Crystal & Symmetry & Case & Method & Remark & Formation energy per atom [eV per atom] & experimental value \\
\hline
tetragonal Pd8In & I4/mmm, #139 & - & PBEsol & - & -0.22 & - \\
chalcopyrite zinc germanium arsenide & I-42d, #122 & - & vdW-DF3-opt2 & - & -0.13 & formation enthalpy = -73.2 kJ/mol \\
monoclinic lanthanum vanadate & P21/c, #14 & - & LDA & doubtful: it includes the strain energy of another functional's geometry & -3.27 & - \\
tetragonal BaAu2GaAl & I-4m2, #119 & - & HSE06 & doubtful: it includes the strain energy of another functional's geometry & -0.58 & - \\
tetragonal PtPd8 & I4/mmm, #139 & - & HSE06 & doubtful: it includes the strain energy of another functional's geometry & -0.01 & - \\
Sc4InAl3N8 & R3m & - & r2SCAN & - & -1.53 & - \\
trigonal Ag3O & P-31m, #162 & - & HSE06 & - & 0.01 & - \\
monoclinic ordered In1.5Ga0.5Te5 & Cm, #8 & - & r2SCAN+D3(BJ) & - & -0.30 & - \\
rhombohedral Ga7P2As3Sb2 & R3m, #160 & - & PBEsol & - & -0.24 & - \\
monoclinic Co7Ga3 & C2/m, #12 & - & optPBE-vdW & doubtful: it includes the strain energy of another functional's geometry & -0.08 & - \\
cubic Cs2NbI6 & Fm-3m, #225 & - & PBEsol & - & -1.17 & - \\
monoclinic ordered Hf0.6Zr0.4S1.8Te0.2 & Cm, #8 & - & r2SCAN+D3(BJ) & - & -1.79 & - \\
orthorhombic BaCaSnP2 & Cmc21, #36 & - & MACE-MPA-0 (machine-learned potential) & - & -0.83 & - \\
tetragonal Ir3Si & I4/mcm, #140 & - & r2SCAN+SOC & doubtful: it includes the strain energy of another functional's geometry & -0.37 & formation enthalpy = -36.7 kcal/mol (298 K) \\
TiSiO4 & P21/c & - & r2SCAN & - & -3.03 & - \\
TiSn2TaS8 & P2/m & sheet, 1 layer & r2SCAN+D3(BJ)-ATM & - & -0.90 & - \\
rhombohedral Sn2PtSe6 & R-3, #148 & - & LDA & doubtful: it relaxed to a cell whose proportions differ from the given one's by over 8% & -0.40 & - \\
FeCo4 & I4/m & - & HSE06 & doubtful: it includes the strain energy of another functional's geometry & -0.24 & - \\
Hg2AlGa3Se4Te4 & C2 & - & PET-OMAD-S (machine-learned potential) & - & -0.40 & - \\
orthorhombic B4AlSbP2As2 & Imm2, #44 & - & BEEF-vdW & - & 0.01 & - \\
trigonal RbMgSbBr6 & P312, #149 & - & r2SCAN+D3(BJ) & - & -1.50 & - \\
monoclinic Mg8Ru3RhIr2Au2 & Pm, #6 & - & r2SCAN & - & -0.24 & - \\
orthorhombic PtGeTe & Pca21, #29 & - & LDA & doubtful: it includes the strain energy of another functional's geometry & -0.47 & - \\
monoclinic AgCdAlTe3 & Cm, #8 & - & r2SCAN & - & -0.46 & - \\